First-principles data

compound  symmetry  case  theory  result
MgTiZn  P4/nmm  In substituting for Mg, 1 in 8  HSE06  density of states within about 0.4 eV of the Fermi energy 0.529 states/eV per atom
EuPt2Si2  C2/m  Sb substituting for Si, 1 in 12  r²SCAN  density of states within about 0.4 eV of the Fermi energy 1.176 states/eV per atom; spin polarization near the Fermi level -0.20 %; max. atomic spin moment ms 6.775 μB
AlCuTi₂  P3m1  neutral V_Ti defect (site 4 of 4), supercell of 32 atoms  HISS  density of states within about 0.4 eV of the Fermi energy 0.507 states/eV per atom
In₂Pd₂RhSnY₃  Cm  neutral Y_In defect, supercell of 27 atoms  v2-sregTM  density of states within about 0.4 eV of the Fermi energy 0.606 states/eV per atom
ordered Ta₀.₇₅Nb₀.₂₅W₂  P3m1  -  r²SCAN  density of states within about 0.4 eV of the Fermi energy 0.482 states/eV per atom
Al₄MnPt₃Y₂  C222  Cd_Al defect (site 2 of 3), substitution level 1/12  HSE06  density of states within about 0.4 eV of the Fermi energy 0.480 states/eV per atom; spin polarization near the Fermi level -3.42 %; net magnetic moment of the simulation cell (spin only) 11.28 μB; max. atomic spin moment ms 4.140 μB
Ge₂PdRhSr  P4/nmm  neutral V_Rh defect, supercell of 30 atoms  GGA-PBEsol  density of states within about 0.4 eV of the Fermi energy 0.491 states/eV per atom
CoFe  P-6m2  Al_Fe defect, substitution level 1/18  r²SCAN  density of states within about 0.4 eV of the Fermi energy 0.996 states/eV per atom; spin polarization near the Fermi level -71.36 %; max. atomic spin moment ms 2.866 μB
InSr₄Zn  P4/mmm  -  GGA-PBEsol  density of states within about 0.4 eV of the Fermi energy 0.795 states/eV per atom
Co₄Fe  P-6m2  Ni_Fe defect, dopant: Ni, 25%  r²SCAN  density of states within about 0.4 eV of the Fermi energy 0.853 states/eV per atom; spin polarization near the Fermi level -70.61 %; net magnetic moment of the simulation cell (spin only) 36.66 μB; max. atomic spin moment ms 2.720 μB
CuHf₄Si  P4/mcc  -  optB88-vdW  density of states within about 0.4 eV of the Fermi energy 0.965 states/eV per atom
CaGe₂MgZn  F222  -  GGA-PBEsol  density of states within about 0.4 eV of the Fermi energy 0.339 states/eV per atom
AsSc₂Te  P6₃/mmc  -  GGA-PBEsol  density of states within about 0.4 eV of the Fermi energy 0.451 states/eV per atom
ordered Zr₀.₂₅Ti₀.₇₅Zn₂  P3m1  -  r²SCAN+D3(BJ)-ATM  density of states within about 0.4 eV of the Fermi energy 0.435 states/eV per atom; spin polarization near the Fermi level -7.37 %; max. atomic spin moment ms 1.420 μB
Ni₄Si  I4/m  Zn_Ni defect, dopant: Zn, 25%  WC  density of states within about 0.4 eV of the Fermi energy 0.503 states/eV per atom
AgLa₈Rh₅  I-4  Ir_Rh defect (site 2 of 2), substitution level 1/10  HSE06  density of states within about 0.4 eV of the Fermi energy 0.462 states/eV per atom